Simulation summary

Within r2SCAN, an N vacancy near the pseudomorphic Al0.25Ga0.75N/GaN(0001) interface (3.5 Å deep in Al0.25Ga0.75N, from interface 1 (Ga-polar (0001) GaN against Al0.25Ga0.75N), coordinated by 1 Al and 3 Ga) (remark: one site in one model; a metastable level in HSE06; the same calculation in HSE06 missed its lab check) is found to have a (+3/+2) charge transition level above the VBM of GaN of 0.14 eV.

an N vacancy near the interface of Al2O3 on GaN(0001) (1.5 Å into the GaN from interface 1, the Ga face, (0001), of GaN against Al2O3) was studied in r2SCAN (remark: one site in one model; one charge is only metastable; the same calculation in HSE06 missed its lab check), where its (-1/-2) charge transition level above the VBM of GaN equals 3.42 eV, its (-1/-3) charge transition level above the VBM of GaN equals 3.46 eV and its (-2/-3) charge transition level above the VBM of GaN equals 3.51 eV.

Within HSE06, an unsaturated bond on a Ga atom bonded to three N atoms, close to the interface of SiO2 on the polar faces of GaN (0.6 Å inside GaN from interface 1, SiO2/GaN on the (0001) Ga face) (remark: one site in one model; one charge is only metastable; this method failed its lab check on Si and SiC) is found to have a (0/-1) charge transition level above the VBM of GaN of 3.57 eV.

Within r2SCAN, an N DB with two Si back bonds near the Si3N4/GaN interfaces on the polar faces (depth 3.4 Å in a-Si3N4 from interface 2 with the N face (000-1) of GaN) (remark: one site in one model; the same calculation in HSE06 missed its lab check) is found to have a (0/-1) charge transition level above the VBM of GaN of 1.27 eV.